First-principles data

Within r²SCAN ΔSCF on r²SCAN+rVV10 geometries, a C atom (bonded to 3 H and C; one of 4 alike) of intact adsorbed SiH2(NEt2)2 on amorphous Al2O3 bearing 7.2 OH groups per square nanometer (at a coverage of 0.45/nm²) (remark: its lab check passed, but had no case like this; one small patch, and a learned potential made the glass; the surface is metastable, as it has a lower form) is found to have a C 1s core-level binding energy (CLBE, from the surface's pre-adsorption vacuum level, aligned to one measured peak) of 290.15 eV. Within DFT (r2SCAN), W-for-Ru substitution at the CSL interface of RuAl(110) and TiN(111) (Ti-terminated) (substituting on the most compressed Ru site, one solute atom per 1.64 nm², matched at 13:21 surface cells, rotated by 11.3°, TiN strained by 1.7% and -1.2%) (remark: not checked against measurements; an idealized interface, with no sites tried inside the TiN) is found to have a segregation energy relative to a substitutional site in bulk RuAl (negative = favorable segregation) of 0.21 eV. Within RPBE on rescaled r²SCAN geometries, a freestanding 0.61-nm-diameter nanowire oriented along the [010] direction of Ru2Si [Pnma] (periodic Ru6Si3 cell of 9 atoms, current parallel to the wire, at 300 K) (remark: not checked against measurements) is found to have a ballistic conductance at E − E_F = -0.2 eV of 2.87 G₀, a ballistic conductance at E − E_F = -0.1 eV of 2.68 G₀, a ballistic conductance at E − E_F = +0.1 eV of 2.66 G₀ and a ballistic conductance at E − E_F = +0.2 eV of 3.37 G₀. Within r²SCAN-D4//rev-vdW-DF2, solid Fe(C9H14P)(C5H5) (C9H14P has SMILES CC(C)(C)[PH+]=C1C=CC=C1) (molecular crystal, P212121, Z = 4 (primitive cell)) (remark: the same calculation in rev-vdW-DF2 missed its lab check on differences between like compounds) is found to have a sublimation energy excluding zero-point and thermal contributions of 96.4 kJ mol⁻¹, an enthalpy of sublimation at 298 K of 91.3 kJ mol⁻¹ and a ΔE_disp (D4 part of the static sublimation energy) of 64.1 kJ mol⁻¹. Within hybrid DFT (HSE06), V_Ge near the SiO2/Si0.25Ge0.75(001) interface (Si0.25Ge0.75 strain-relaxed) (in the Si0.25Ge0.75, 2.1 Å away from interface 2, site bonded to 2 germanium and 2 silicon atoms) (remark: one site in one model; the carrier is trapped on other atoms nearby) is found to have a net spin moment of the cell at charge -1 of 1 μ_B, a smallest Si-Ge spacing across the vacancy for defect charge -1 of 2.49 Å and a largest atomic Hirshfeld spin population, on Ge, charge state -1 of 0.39 μ_B. the gas-phase ligand exchange TiHCpCl2 + SiH4 → TiH2CpCl + SiH3Cl was studied in CCSD(T)//ωB97X-D3(BJ) (remark: not checked against measurements), where its enthalpy change of the reaction at 298 K equals 111.9 kJ mol⁻¹. Within ωB97M-V/C-PCM//B3LYP-D4, the aqueous reaction Si(NH2)2(OH)-NHSiH3 + HF2⁻ (Si–N scission, SiN_x cluster model) (without additional explicit water molecules, etchant 1 mol L⁻¹, associative route other than the lowest path found) (remark: this method missed its lab check; with so few waters the barrier may be far off; ωB97M-V's Si-N barriers are far below those from measured etch rates) is found to have a Gibbs free energy barrier at 25 °C (largest rise from the reactants or any preceding minimum) of 87.1 kJ mol⁻¹. the reaction CH2CHCH* → CHCHCH* + H* on Ni-terminated δ-Ni2Si(100) (axes b < a < c) precovered with 15.3 Si per nm² (1.05 nm² cell) was studied in harmonic transition-state theory on optB88-vdW//rev-vdW-DF2 (remark: the same calculation in rev-vdW-DF2 missed its lab check on clean surfaces' barriers), where its log₁₀(k_−1/s⁻¹), reverse step, per site with θ = 1 for each reacting adsorbate, T = 300 °C equals 2.0. Within DFT (PBEsol), the band of the rock of CH3 bonded to N (mixed with the antisymmetric N-C stretch of CH3 bonded to N; bend of OH bonded to Si; the 3rd highest in wavenumber of 3 such; one mode per cell) at the reacting site before the step O-Mo(NMe2)3* → O-MoH(NMe2)2* + MeN=CH2 (earlier: Mo(NMe2)4 binds at O-H and loses NMe2 as HNMe2) on α-cristobalite SiO2(101) surface with 4.9 single silanol groups per nm² (1.6 nm² per periodic cell) (remark: such values missed their lab check in r2SCAN+rVV10) is found to have a harmonic frequency of 987 cm⁻¹. The band of the Al-C stretch of C bonded to Al and O (one mode per cell) at the reacting site after the step Mo(CO)6 → Mo(CO)5* + CO* on clean (111) surface of aluminum (1.1 nm² per periodic cell) was studied in r²SCAN+rVV10 (remark: the product may have lower forms), where its mean length of the bonds involved in the stretch equals 2.014 Å and its Cartesian IFC between the bonded atoms in the bond direction equals 4.7 eV/Å². Within r²SCAN+rVV10//rev-vdW-DF2, the reaction Rh(EtCp)(chd)* → Rh(cyclo[CH2CHCHCHCHCH])(EtCp)* + H* on Rh(211) precovered with 11.2 H per nm² (1.78 nm² cell, chd: 1,3-cyclohexadiene) (remark: the same calculation in rev-vdW-DF2 missed its lab check on clean surfaces' barriers; the barrier may be far too high, as the path may not begin at the reactant's lowest pose; only an estimate, as no saddle converged; the slab's lower magnetic state isn't used; it binds differently on the clean surface; further bonds break past the saddle) is found to have a difference in gas-referenced transition-state energy between the covered and clean surfaces (covered − clean) of 1.05 eV. An In atom (bonded to 5 O at 2.08 to 2.28 Å) in amorphous In-Ga-Zn-O (In:Ga:Zn = 1:3:6) (defect-free, melt-quenched sample 8) was studied in HSE06 on r²SCAN geometries (remark: such values missed their lab check, which had only other elements; a learned potential made the glass), where its nuclear quadrupole interaction constant C_Q(¹¹⁵In) equals 106 MHz. Within PW6B95-D3(BJ)//ωB97X-D3(BJ), the gas-phase protolysis NbBr5 + CH3CH(CH3)OH → Nb(CH3CH(CH3)O)Br4 + HBr (remark: the same calculation in ωB97M-V missed its lab check on transition metals' reaction enthalpies) is found to have an enthalpy change of the reaction at 298 K of -40.3 kJ mol⁻¹. Within LAK on r²SCAN geometries, a Zn atom (bonded to 3 O and 1 H; to 4 O without the defect; 1.78 Å from the defect) at an O vacancy holding one H (charge +1; as H on metal; the missing O was bonded to 2 Ga and 1 Zn; nearest metals Zn at 1.9 Å, Ga at 2.0 Å, Ga at 3.1 Å, Zn at 3.3 Å and Zn at 3.5 Å) in amorphous Ga-Zn oxide (Ga:Zn = 1:1) (remark: such values missed their lab check; a learned potential made the glass) is found to have a C_Q(⁶⁷Zn) of 17.1 MHz. Within hybrid DFT (HSE06), vacancy-assisted diffusion of substitutional Cl on O sites in bromellite (BeO) (path: the lowest for long-range travel within one plane, charge +1) (remark: a rival form or path lies close; not checked against measurements) is found to have a migration volume (positive if pressure raises the barrier) of 4.7 Å3, a biaxial strain sensitivity of the activation energy for migration, (001) plane, tension positive of -129 meV/%, a minimum strain derivative of the migration barrier over orientations, uniaxial stress along [100] (tensile strain positive) of -100 meV/% and a highest change in migration barrier per unit tensile strain over all orientations, uniaxial stress along [100] of 17 meV/%. Within DFT (r2SCAN), an O atom (bonded to 1 In and 2 Ga; 3.52 Å from the defect) at interstitial H (charge +1; as a hydroxyl; nearest metals Ga at 2.4 Å, Ga at 2.4 Å, Zn at 2.6 Å, Zn at 2.7 Å and In at 2.8 Å) in amorphous In-Ga-Zn-O (In:Ga:Zn = 1:2:1) (remark: such values missed their lab check; a learned potential made the glass) is found to have a ¹⁷O C_Q of 5.42 MHz and a quadrupolar asymmetry parameter η_Q of 0.53.